First-principles data

At the hybrid DFT (HSE06) level, low-density amorphous InGaZnO4 (5.53 g/cm³) with one O atom replaced by F (O position, pre-defect bond distances (Å): 1.82 (Zn), 1.90 (Ga), 2.21 (In), 2.49 (In)) (remark: a learned potential made the glass; not checked against measurements; one site in one model) shows a Fermi level, counted upwards from the conduction band minimum, at which the ion takes two electrons and parts into a neutral O vacancy and a distant ion (charge +1) of 0.27 eV.
At the RPBE//rev-vdW-DF2 level, the reaction (CH3)2NNH2* → N(CH3)2* + NH2* on Mo(110) precovered with 1.7 PhEt per nm² (1.75 nm² cell, PhEt: ethylbenzene) (remark: the search may have missed a lower arrangement of the layer; any barrier to entering the layer is left out) shows an E_a,app (from the gas-phase reactant) of 0.60 eV.